r2SCAN run on vacant O site in a stack of non-crystalline Al₂O₃ between TiN(001) contacts with 5.2×10¹⁴ more O atoms per cm², interface 1, 1.9 Å from the electrode's outermost plane, site bonded to 2 Al and 1 Ti, 8.6×10¹³ /cm² (remark: one site in one model) finished: Bader electron transfer from the defect to the electrode = 0.75, shortest Ti-Al distance across the vacancy = 3.54 Å
LAK run on interstitial N in a stack of monoclinic HfO₂(010) between TiN(001) electrodes with 3.7 extra O per nm², separation of 1.7 Å from the electrode's top atomic plane facing interface 1, areal concentration 9.4×10¹³ cm⁻² (remark: one site in one model) finished: Bader electron transfer from the defect to the electrode = -1.25, Bader partial charge of N = -1.40 e
LAK run on H on O's site in a stack of amorphous SiO2 between Ru(0001) electrodes with 1.1 more O per nm², 1.3 Å from the electrode's outer plane at interface 1, at a site bonded to 1 Ru + 1 Si, 10.5×10¹³ per cm² (remark: one site in one model; the defect moves or rebonds away from this site) finished: Bader electron transfer from the defect to the electrode = 0.25, Bader partial charge of H = -0.33 e
LAK run on interstitial O in a stack of amorphous Al2O3 between TaN(001) electrodes, 1.9 Å from the electrode's outer plane at interface 1, 8.0×10¹³ per cm² (remark: one site in one model) finished: Bader electron transfer from the defect to the electrode = -1.24, Bader partial charge of O = -1.58 e
PBEsol run on F_i in an amorphous-Al₂O₃ stack bounded by W(110) electrodes, with 6.2 more O atoms per nm², separation of 1.8 Å from the electrode's top atomic plane facing interface 1, areal concentration 8.8×10¹³ cm⁻² (remark: one site in one model) finished: Bader electron transfer from the defect to the electrode = -0.56, Bader partial charge of F = -0.79 e
LAK run on O vacancy in a stack of amorphous SiO₂ sandwiched between Mo(110) electrodes, with an excess of 1.8 O per nm², interface 2, 1.6 Å from the electrode's outermost plane, site bonded to 3 Mo and 1 Si, 8.9×10¹³ /cm² (remark: one site in one model; only metastable here) finished: Bader electron transfer from the defect to the electrode = 0.40
HSE06 run on interstitial O in a stack of amorphous Al2O3 between Mo(110) electrodes, 2.1 Å from the electrode's outer plane at interface 1, 8.9×10¹³ per cm² (remark: one site in one model) finished: Bader electron transfer from the defect to the electrode = -0.61, Bader partial charge of O = -1.65 e
r2SCAN run on La on Si's site in a stack of amorphous SiO₂ between TaN(001) electrodes with 4.0 more O per nm², 3.7 angstrom from the electrode's outer atomic plane at interface no. 1, inside non-crystalline SiO₂, bonding partners 4 O, 8.0×10¹³ per square centimetre (remark: one site in one model; includes another atom's leaving its site) finished: Bader electron transfer from the defect to the electrode = -0.37, nearest-neighbour distance of the La atom (La–O) = 2.22 Å, Bader partial charge of La = 2.26 e
LAK run on oxygen vacancy in Pt(111)/amorphous SiO₂/Pt(111) capacitor stack, interface 2, 1.7 Å from the electrode's outermost plane, site bonded to 2 Pt and 1 Si, 9.9×10¹³ /cm² (remark: one site in one model; run without spin) finished: Bader electron transfer from the defect to the electrode = 1.05
HSE06 run on N on O's site in a stack of amorphous HfO2 and amorphous SiO2 between TiN(001) electrodes with 1.7 more O per nm², 2.0 Å from the outer electrode plane, interface 1 (a-HfO₂), nearest neighbours 2 Hf + 1 Ti, 8.6×10¹³ per cm² (remark: one site in one model) finished: Bader electron transfer from the defect to the electrode = -0.35, Bader partial charge of N = -1.62 e
PBEsol run on interstitial H in a stack of monoclinic HfO₂(010) sandwiched between Pt(111) electrodes, separation of 1.7 Å from the electrode's top atomic plane facing interface 1, areal concentration 9.4×10¹³ cm⁻² (remark: one site in one model) finished: Bader electron transfer from the defect to the electrode = -0.22, Bader partial charge of H = -0.23 e
PBEsol run on V_O defect in the TaN(001)–a-HfO₂–TaN(001) sandwich, interface 2, 1.9 Å from the electrode's outermost plane, site bonded to 2 Hf and 1 Ta, 8.0×10¹³ /cm² (remark: one site in one model; the defect moves or rebonds away from this site) finished: Bader electron transfer from the defect to the electrode = 0.97
HSE06 run on interstitial F in a stack of monoclinic ZrO₂(010) between TiN(001) electrodes with 5.5 extra O per nm², separation of 2.1 Å from the electrode's top atomic plane facing interface 1, areal concentration 9.2×10¹³ cm⁻² (remark: one site in one model) finished: Bader electron transfer from the defect to the electrode = -0.68, Bader partial charge of F = -0.80 e
r2SCAN run on an O vacancy in a stack of amorphous Ta2O5 between TiN(001) electrodes with 5.2 more O per nm², 1.9 Å from the electrode's outer plane at interface 2, at a site bonded to 1 Ta + 1 Ti, 8.6×10¹³ per cm² (remark: one site in one model; only metastable here) finished: Bader electron transfer from the defect to the electrode = 0.78, shortest Ti-Ta distance across the vacancy = 4.33 Å
HSE06 run on substitutional fluorine on the oxygen site in an orthorhombic Hf₀.₅Zr₀.₅O₂ capacitor with TiN(111) top and bottom electrodes, interface 2, 1.4 Å from the electrode's outermost plane, site bonded to 2 Hf and 3 Ti, 6.3×10¹³ /cm² (remark: one site in one model; the defect moves or rebonds away from this site; run without spin) finished: Bader electron transfer from the defect to the electrode = 0.30, Bader partial charge of F = -0.88 e
LAK run on Al substituting for Hf in a Mo(110)/monoclinic HfO₂(010)/Mo(110) stack, interface 1, 2.9 Å from the electrode's outermost plane, site bonded to 1 Mo and 5 O, 9.4×10¹³ /cm² (remark: one site in one model; includes another atom's leaving its site) finished: Bader electron transfer from the defect to the electrode = -0.50, Bader partial charge of Al = 2.59 e